## AlIrTa(10-10) (P-62m), slab thickness = 6.4 Å
HSE06 results
density of states within about 0.2 eV of the Fermi level: 0.532 states/eV per atom

## Y3Pt2Ni, (110) film, about 12 Å thick ({110} on the underlying cubic axes), with Au for the outermost Pt
vdW-DF-cx results
remark: doubtful
density of states within about 0.2 eV of the Fermi level: 0.563 states/eV per atom